Calculated properties

When In2O3 (No. 60) (uniaxially strained by +0.75% along [010]) is calculated with HSE06, the calculated bandgap is 2.45 eV. In the lab, unstrained In2O3 (bixbyite, Ia-3) shows a band gap of 2.93 eV.
We ran HSE06 on ScZn2GaAl (No. 44) (at the lattice parameters of LaZn2GaAl) and found that its calculated bandgap is 0.00 eV.